Computed values

LDA predicts that a two-dimensional structure of BiSb3S3Te3 in Pm (thickness 1 layer) (remark: doubtful) has a VBM depth below vacuum of 5.5 eV.
HSE06 gives the (001) surface of Sr2NbN3 in C2/c (18.7 Å film) a VBM depth below vacuum of 4.6 eV.
r²SCAN gives a (001)-oriented surface of OsK2Br6 in C2/m (d_slab = 17.8 Å) a VBM depth below vacuum of 5.2 eV.
MS-B86bl gives a (110)-oriented surface of Sr2OTe in Cmcm (d_slab = 8.1 Å) a VBM depth below vacuum of 4.1 eV.
In the lab, InP (F-43m) shows an ionisation energy of 5.65 eV ((100) face, cleaned and annealed surface, UV photoemission). HSE06 gives a (100)-oriented surface of InP in P4_2/mnm (d_slab = 7.2 Å) a VBM depth below vacuum of 5.7 eV.
r²SCAN predicts that a (100)-oriented surface of ordered In0.6Al0.4As0.8Sb0.2 in Imm2 (d_slab = 8.5 Å) has a VBM depth below vacuum of 5.1 eV.
r²SCAN predicts that a (100)-oriented surface of Ba4SbTe2Br in I4/mmm (d_slab = 3.4 Å) has a VBM depth below vacuum of 3.1 eV.
SG4 gives a (100)-oriented surface of SrBaSi in Pnma (d_slab = 8.4 Å) a VBM depth below vacuum of 1.8 eV.
PBEsol gives the Va_H⁰ defect in a sheet of LiH2N (supercell of 48 atoms) a VBM depth below vacuum of 4.3 eV.
HSE06 predicts that the (100) surface of AuAsO3 in C2/m (7.3 Å film) has a VBM depth below vacuum of 6.4 eV.
PBEsol gives a (110)-oriented surface of B2CS in I-42d (d_slab = 7.3 Å) a VBM depth below vacuum of 5.0 eV.
HISS predicts that a two-dimensional structure of RhSbS3 in P2_1/m (3 layers thick) has a VBM depth below vacuum of 5.7 eV.